Calculations on Ba2CuTeO6 (space group P-1, triclinic) (evaluated at temperature T = 300 K) with DFT-r2SCAN yield a grain-interior phonon thermal conductivity parallel to a at 100 nm grain size of 1.4 W m-1 K-1, a lattice contribution to the thermal conductivity along b within one grain of size 100 nm of 1.2 W m-1 K-1 and an intragrain lattice thermal conductivity along c for a grain size of 100 nm of 1.3 W m-1 K-1.

Calculations on Pr2NiO4 (space group P42/ncm) (at 300 K) with r2SCAN+U yield a grain-interior phonon thermal conductivity parallel to a at 100 nm grain size of 2.8 W m-1 K-1, a lattice contribution to the thermal conductivity along b within one grain of size 100 nm of 2.8 W m-1 K-1 and an intragrain lattice thermal conductivity along c for a grain size of 100 nm of 2.9 W m-1 K-1.

Calculations on Cu2SiSe3 (space group Cc) (at 300 K) with DFT-r2SCAN yield a grain-interior phonon thermal conductivity parallel to a at 100 nm grain size of 1.6 W m-1 K-1, a lattice contribution to the thermal conductivity along b within one grain of size 100 nm of 1.6 W m-1 K-1 and an intragrain lattice thermal conductivity along c for a grain size of 100 nm of 1.8 W m-1 K-1.

With DFT-r2SCAN, we obtain for TmCuS2 (space group Pnma) (at 300 K) a grain-interior phonon thermal conductivity parallel to a at 100 nm grain size of 1.2 W m-1 K-1, a lattice contribution to the thermal conductivity along b within one grain of size 100 nm of 1.9 W m-1 K-1 and an intragrain lattice thermal conductivity along c for a grain size of 100 nm of 1.3 W m-1 K-1.

With DFT-r2SCAN, we obtain for CaSeO<sub>4</sub> (space group Cmce) (T = 300 K) a grain-interior phonon thermal conductivity parallel to a at 100 nm grain size of 3.3 W m-1 K-1, a lattice contribution to the thermal conductivity along b within one grain of size 100 nm of 2.3 W m-1 K-1 and an intragrain lattice thermal conductivity along c for a grain size of 100 nm of 3.4 W m-1 K-1.

With r2SCAN+U, we obtain for yttrium chromium iridium oxide (YCrIrO<sub>6</sub>) (space group P-31c) (T = 300 K) a grain-interior phonon thermal conductivity parallel to a at 100 nm grain size of 5.4 W m-1 K-1, a lattice contribution to the thermal conductivity along b within one grain of size 100 nm of 5.4 W m-1 K-1 and an intragrain lattice thermal conductivity along c for a grain size of 100 nm of 4.4 W m-1 K-1.

With r2SCAN+rVV10, we obtain for ordered Sn<sub>0.25</sub>Ge<sub>0.75</sub>S (space group Pm) (T = 600 K) a grain-interior phonon thermal conductivity parallel to a at 100 nm grain size of 1.0 W m-1 K-1, a lattice contribution to the thermal conductivity along b within one grain of size 100 nm of 2.9 W m-1 K-1 and an intragrain lattice thermal conductivity along c for a grain size of 100 nm of 0.57 W m-1 K-1.

With DFT-r2SCAN, we obtain for Lu<sub>2</sub>GeO<sub>5</sub> (space group Pnma) (T = 600 K) a grain-interior phonon thermal conductivity parallel to a at 100 nm grain size of 2.4 W m-1 K-1, a lattice contribution to the thermal conductivity along b within one grain of size 100 nm of 4.3 W m-1 K-1 and an intragrain lattice thermal conductivity along c for a grain size of 100 nm of 2.6 W m-1 K-1.